First-principles data

compound, space group, case, experiment, theory, remark, result
InAl5Sb6, P31m, "(10-10) biaxial strain, ε = -2.4%", -, DFT-PBE, -, direction-averaged hole mass m_h (harmonic mean) 0.191 m0; strain energy 11.09 meV/atom; avg. in-plane stress (+ = tension) -2.384 GPa
Ta3Nb4Ru7, P4mm, "(001) biaxial strain, ε = +2.25%", -, PET-OMat-S (machine-learned potential), -, mean atomic volume 16.4 Å³ per atom
ScPb2TaO6, Pmm2, -, -, PW91, doubtful: it includes the strain energy of another functional's geometry, formation energy -2.38 eV per atom
Cr3B4, Immm, +4.5% biaxial strain in the (100) plane, "unstrained Cr3B4 (Immm): band gap 0 eV (metallic, no gap)", optB86b-vdW, -, calculated electronic band gap 0.00 eV
ordered Ta0.5Nb0.5P, Cm, -, -, DFT-PBE, -, DOS within ~0.2 eV of E_F 0.180 states/eV per atom
wurtzite zinc telluride, -, "ε_biax = +1% in the (0001) plane, all other strains zero", "unstrained ZnTe (cubic, F-43m): electronic permittivity 7.3 (300 K)", DFT-PBE, doubtful, average electronic part of the relative permittivity 8.861
Hf2TiNb3N6, P3m1, under uniaxial strain of +3% in the [11-20] direction, -, DFT-PBEsol, -, DOS within ~0.4 eV of E_F 0.397 states/eV per atom
GaBSb2, P3m1, -, -, DFT (LDA), -, bulk modulus 74 GPa
ordered Cd0.25Hg0.25Zn0.5S, P3m1, -, -, DFT-PBEsol, -, direction-averaged hole mass m_h (harmonic mean) 0.312 m0
chromium mononitride (CrN), I4/mmm, under +2.25% shear between [110] and [001], -, DFT (LDA), -, magnetic moment per atom 0.00 μB/atom
TaMoSe4, Pmmn, -, -, PBE+D3(BJ), -, a-axis lattice constant 3.352 Å; lattice constant b 12.56 Å; lattice parameter c 5.820 Å; mass density 8.035 g/cm3; mean nearest-neighbour distance 2.552 Å; minimum distance from Mo to its nearest neighbors 2.546 Å
NiGe, P6/mmm, -, -, DFT-PBE, doubtful, mass density 7.576 g/cm3
SnGe, P3m1, +1% biaxial strain in the (0001) plane, -, PET-OMAD-S (machine-learned potential), -, mean atomic volume 29.0 Å³ per atom
V2SnPbH2, Pmm2, -, -, DFT-PBEsol, -, magnetic moment per atom 0.33 μB/atom
L12 Pd3Fe, Pm-3m, "(001) biaxial strain, ε = +1.2%", -, PET-OMat-S (machine-learned potential), -, mean atomic volume 14.8 Å³ per atom
ordered Sn0.25Ge0.25Si0.5O2, Pm, "(010) biaxial strain, ε = -2%", -, DFT-r2SCAN, -, calculated lowest direct bandgap 3.006 eV